DFT results

According to scalar-relativistic r2SCAN, an isolated system of one neutral vanadium atom and one neutral hafnium atom (lowest unrestricted SCF solution located) has a 2M_S at R = 0.3 Å of 1, a 2M_S at R = 0.35 Å of 1, a 2M_S at R = 0.4 Å of 1, a 2M_S at R = 0.45 Å of 1, a 2M_S at R = 0.5 Å of 1 and a 2M_S at R = 0.6 Å of 1. According to scalar-relativistic ωB97M-V, an isolated pair of neutral Sn and Os atoms (lowest electronic state found, spin-unrestricted) (remark: unlike r2SCAN's) has a 2M_S at R = 0.45 Å of 2. According to scalar-relativistic MP2, an isolated system of one neutral zirconium atom and one neutral platinum atom (lowest unrestricted SCF solution located) (remark: unlike r2SCAN's) has a 2M_S at R = 0.35 Å of 2, a 2M_S at R = 1.6 Å of 0.00, a 2M_S at R = 1.8 Å of 0.00 and a 2M_S at R = 2 Å of 0.00. According to scalar-relativistic LDA, an isolated system of one neutral cesium atom and one neutral platinum atom (lowest unrestricted SCF solution located) (remark: unlike r2SCAN's) has a 2M_S at R = 0.4 Å of 1. At the scalar-relativistic r2SCAN level, an isolated system of one neutral oxygen atom and one neutral phosphorus atom (lowest unrestricted SCF solution located) shows a 2M_S at R = 0.35 Å of 1, a 2M_S at R = 0.4 Å of 1, a 2M_S at R = 0.45 Å of 1, a 2M_S at R = 0.5 Å of 1, a 2M_S at R = 0.6 Å of 1 and a 2M_S at R = 0.7 Å of 3. At the scalar-relativistic CCSD(T) level, an isolated system of one neutral lutetium atom and one neutral bismuth atom (lowest unrestricted SCF solution located) (remark: unlike r2SCAN's) shows a 2M_S at R = 1.4 Å of 0.00. At the scalar-relativistic CCSD(T) level, an isolated pair of neutral He and Zr atoms (lowest electronic state found, spin-unrestricted) (remark: unlike r2SCAN's) shows a 2M_S at R = 1.2 Å of 2, a 2M_S at R = 1.3 Å of 2, a 2M_S at R = 1.4 Å of 2, a 2M_S at R = 1.5 Å of 2, a 2M_S at R = 1.6 Å of 2 and a 2M_S at R = 1.8 Å of 2. At the scalar-relativistic r2SCAN level, an isolated system of one neutral boron atom and one neutral lanthanum atom (lowest unrestricted SCF solution located) shows a 2M_S at R = 2 Å of 2. According to scalar-relativistic LDA, an isolated system of one neutral fluorine atom and one neutral hafnium atom (lowest unrestricted SCF solution located) (remark: unlike r2SCAN's) has a 2M_S at R = 0.8 Å of 3. At the scalar-relativistic r2SCAN level, an isolated pair of neutral Nb and Lu atoms (lowest electronic state found, spin-unrestricted) shows a 2M_S at R = 0.8 Å of 0.00, a 2M_S at R = 0.9 Å of 2, a 2M_S at R = 1 Å of 2, a 2M_S at R = 1.1 Å of 2, a 2M_S at R = 1.2 Å of 2 and a 2M_S at R = 1.3 Å of 2. According to scalar-relativistic r2SCAN, an isolated system of one neutral silicon atom and one neutral platinum atom (lowest unrestricted SCF solution located) has a 2M_S at R = 0.25 Å of 2, a 2M_S at R = 0.3 Å of 2, a 2M_S at R = 0.35 Å of 2, a 2M_S at R = 0.4 Å of 2, a 2M_S at R = 0.45 Å of 2 and a 2M_S at R = 0.5 Å of 2. According to scalar-relativistic r2SCAN, an isolated system of one neutral nitrogen atom and one neutral bromine atom (lowest unrestricted SCF solution located) has a 2M_S at R = 0.125 Å of 2, a 2M_S at R = 0.15 Å of 2, a 2M_S at R = 0.2 Å of 0.00, a 2M_S at R = 0.25 Å of 0.00, a 2M_S at R = 0.35 Å of 2 and a 2M_S at R = 0.4 Å of 4. At the scalar-relativistic LDA level, an isolated pair of neutral Se and Ag atoms (lowest electronic state found, spin-unrestricted) (remark: unlike r2SCAN's) shows a 2M_S at R = 0.35 Å of 3. At the scalar-relativistic LDA level, an isolated system of one neutral niobium atom and one neutral barium atom (lowest unrestricted SCF solution located) (remark: unlike r2SCAN's) shows a 2M_S at R = 2.2 Å of 1. According to scalar-relativistic MP2, an isolated system of one neutral magnesium atom and one neutral scandium atom (lowest unrestricted SCF solution located) (remark: less sure, as one determinant describes the pair poorly; unlike r2SCAN's) has a 2M_S at R = 2.8 Å of 1. At the scalar-relativistic r2SCAN level, an isolated system of one neutral carbon atom and one neutral antimony atom (lowest unrestricted SCF solution located) shows a 2M_S at R = 1.1 Å of 1, a 2M_S at R = 1.2 Å of 1, a 2M_S at R = 1.3 Å of 1, a 2M_S at R = 1.4 Å of 1, a 2M_S at R = 1.5 Å of 1 and a 2M_S at R = 1.6 Å of 1. According to scalar-relativistic r2SCAN, an isolated pair of neutral C and Y atoms (lowest electronic state found, spin-unrestricted) has a 2M_S at R = 0.125 Å of 3, a 2M_S at R = 0.15 Å of 3, a 2M_S at R = 0.2 Å of 3, a 2M_S at R = 0.25 Å of 3, a 2M_S at R = 0.3 Å of 3 and a 2M_S at R = 0.35 Å of 3. According to scalar-relativistic Hartree-Fock, an isolated system of one neutral beryllium atom and one neutral rubidium atom (lowest unrestricted SCF solution located) (remark: unlike r2SCAN's) has a 2M_S at R = 0.9 Å of 3, a 2M_S at R = 1 Å of 3 and a 2M_S at R = 2 Å of 3. According to scalar-relativistic r2SCAN, an isolated system of one neutral zinc atom and one neutral molybdenum atom (lowest unrestricted SCF solution located) has a 2M_S at R = 0.7 Å of 2, a 2M_S at R = 0.8 Å of 2, a 2M_S at R = 0.9 Å of 2, a 2M_S at R = 1 Å of 2, a 2M_S at R = 1.1 Å of 2 and a 2M_S at R = 1.2 Å of 2. According to scalar-relativistic r2SCAN, an isolated system of one neutral argon atom and one neutral rhodium atom (lowest unrestricted SCF solution located) has a 2M_S at R = 2 Å of 1, a 2M_S at R = 2.2 Å of 1, a 2M_S at R = 2.6 Å of 3, a 2M_S at R = 2.8 Å of 3 and a 2M_S at R = 3 Å of 3. At the scalar-relativistic Hartree-Fock level, an isolated system of one neutral strontium atom and one neutral lutetium atom (lowest unrestricted SCF solution located) (remark: unlike r2SCAN's) shows a 2M_S at R = 2.4 Å of 1, a 2M_S at R = 2.6 Å of 1, a 2M_S at R = 2.8 Å of 1 and a 2M_S at R = 3 Å of 1. According to scalar-relativistic r2SCAN, an isolated pair of neutral O and Hf atoms (lowest electronic state found, spin-unrestricted) has a 2M_S at R = 0.2 Å of 0.00, a 2M_S at R = 0.25 Å of 0.00, a 2M_S at R = 0.3 Å of 0.00, a 2M_S at R = 0.35 Å of 0.00, a 2M_S at R = 0.4 Å of 2 and a 2M_S at R = 0.45 Å of 2. At the scalar-relativistic r2SCAN level, an isolated system of one neutral rubidium atom and one neutral tin atom (lowest unrestricted SCF solution located) shows a 2M_S at R = 1.3 Å of 1, a 2M_S at R = 1.4 Å of 1, a 2M_S at R = 1.5 Å of 1, a 2M_S at R = 1.6 Å of 1, a 2M_S at R = 1.8 Å of 1 and a 2M_S at R = 2 Å of 1. At the scalar-relativistic PBE0 level, an isolated system of one neutral lithium atom and one neutral rhenium atom (lowest unrestricted SCF solution located) (remark: unlike r2SCAN's) shows a 2M_S at R = 0.3 Å of 2, a 2M_S at R = 0.35 Å of 2, a 2M_S at R = 0.4 Å of 2, a 2M_S at R = 0.45 Å of 2, a 2M_S at R = 0.7 Å of 2 and a 2M_S at R = 0.8 Å of 2.